Simulation summary

Within r2SCAN meta-GGA, wurtz-stannite Cu₂MgSiSe₄ is found to have an Eg (r2SCAN, 300 K) of 1.20 eV.
MgGa₂SiN₄ (I4̄2m, #121) was studied in r2SCAN meta-GGA, where its Eg (r2SCAN, 300 K) equals 2.90 eV.